Simulation summary

low-density amorphous structure of InGaZnO₄ at 4.75 grams per cubic centimetre, Zn atom (bonded to 4 O; 2.41 Å from the defect) at interstitial H (charge -1; as a hydroxyl; nearest metals Ga at 2.3 Å, Zn at 2.4 Å, In at 2.6 Å, Zn at 2.9 Å and In at 3.0 Å)
functional: DFT (r2SCAN)
remark: not checked against measurements; a learned potential made the glass; metals trap two of the electrons, and in HSE06 such forms are almost never as stable as charge +1; without the cell's charged background, about 0.2 eV higher per unit of positive charge; with the core hole its sign may differ
ΔEB(Zn 1s, initial state) with respect to the pristine-film Zn average: -0.13 eV
initial-state Zn 1s core-level binding energy shift relative to the same atom in the defect-free structure: 0.05 eV